First-principles data

With PBEsol, we obtain for Ti3Zn2O (P4132) an atomic volume of 12.8 Å³/atom.
Calculations on Va_O⁰ in monoclinic IrYO4 (P21/c, #14) with r²SCAN yield a total magnetic moment change ΔM upon vacancy formation of 0.00 μ_B.